1. zinc-blende BeS (space group F-43m), +2% biaxial strain in the (111) plane, other dimensions held: DD-r²SCANH computed Eg (direct) 7.184 eV
2. rhombohedral AlAuS2 (space group R-3m): HSE06+D3(BJ) computed Eg (direct) 3.031 eV, harmonic average of the effective mass of holes over crystal directions 0.575 m_0
3. cubic OZn (space group F-43m), +2.4% [001] uniaxial strain: GW (G0W0 from r²SCAN) computed Eg (direct) 2.267 eV [experiment: unstrained OZn (zinc blende, F-43m): band gap = 3.27 eV]
4. monoclinic GaIn3N6Sc2 (space group C2/m): PBEsol computed Eg (direct) 1.860 eV
5. hexagonal ClLi (space group P63mc): r2SCAN computed Eg (direct) 6.765 eV [experiment: ClLi (rock-salt, Fm-3m): band gap = 9.5 eV (approximate)]
6. rhombohedral S3Sb4SeTe2 (space group R3m): vdW-DF3-opt2 computed Eg (direct) 0.275 eV
7. tetragonal AuCuLiPSe4 (space group I-4), uniaxial strain ∥ [001]: +1.5%, transverse dimensions constant: vdW-DF-cx computed Eg (direct) 0.487 eV
8. orthorhombic BaCaGa4O8 (space group Imm2), under an applied pressure of 10 GPa: HSE06 computed Eg (direct) 5.164 eV
9. rhombohedral Cd4MgS2Se3 (space group R3m), uniaxial strain ∥ [0001]: -4.5%, transverse dimensions constant: HSE06 computed Eg (direct) 1.979 eV, energy relative to the unstrained structure 15.38 meV/atom, stress along the uniaxial loading direction (positive for tension) -4.081 GPa
10. trigonal CdKLiSe2 (space group P3m1): LDA computed Eg (direct) 0.830 eV
11. tetragonal LuMgNO (space group P4/mmm), ε_biax = +2% in the (110) plane: rev-vdW-DF2 computed Eg (direct) 0.936 eV
12. tetragonal AgF5ORb2Zr (space group I4mm): HSE06 computed Eg (direct) 5.006 eV
13. H2Sn2SOI2 (space group Cm): r²SCAN+rVV10 computed Eg (direct) 2.154 eV
14. tetragonal Al2As3B (space group I-4m2): LDA+SOC computed Eg (direct) 0.771 eV
15. tetragonal MgS3Sn2 (space group I4/mmm): PBEsol computed Eg (direct) 0.285 eV
16. NaBaSF (space group P4/nmm), +2.4% uniaxial strain along [001]: r2SCAN computed Eg (direct) 3.848 eV